Computed values

| Crystal | Symmetry | Theory | Result |
|---|---|---|---|
| La-Co-Ga compound LaCoGa$_3$ | I4mm | r²SCAN | average Bader charge of La 1.49 e; average Bader charge of Co -0.48 e; average Bader charge of Ga -0.33 e |
| CaPtAg | Cmcm | r²SCAN | average Bader charge of Ca 1.39 e; average Bader charge of Pt -1.22 e; average Bader charge of Ag -0.18 e |
| LaZnIn5 | P4/mmm | r²SCAN | average Bader charge of La 1.27 e; average Bader charge of Zn -0.16 e; average Bader charge of In -0.22 e |
| ordered CrSeBr$_{0.5}$Cl$_{0.5}$ | Pmm2 | r2SCAN+rVV10 | average Bader charge of Cr 1.36 e; average Bader charge of Se -0.78 e; average Bader charge of Br -0.53 e; average Bader charge of Cl -0.62 e |
| Sc-Ti-Al compound Sc$_5$TiAl$_3$ | P6$_3$/mcm | r²SCAN | average Bader charge of Sc 1.25 e; average Bader charge of Ti 0.40 e; average Bader charge of Al -2.21 e |
| C$_{15}$H$_{11}$NO$_3$ | P-1 | r2SCAN+rVV10 | average Bader charge of C 0.24 e; average Bader charge of H 0.13 e; average Bader charge of O -1.24 e; average Bader charge of N -1.28 e |
| lithium zinc manganese oxide Li$_4$ZnMnO$_6$ | C2 | r2SCAN+U | average Bader charge of Li 0.90 e; average Bader charge of Zn 1.50 e; average Bader charge of Mn 1.99 e; average Bader charge of O -1.18 e |
| barium zinc gallium germanide Ba$_2$Zn$_3$GaGe$_4$ | P-4m2 | r²SCAN | average Bader charge of Ba 1.25 e; average Bader charge of Zn 0.09 e; average Bader charge of Ga 0.11 e; average Bader charge of Ge -0.71 e |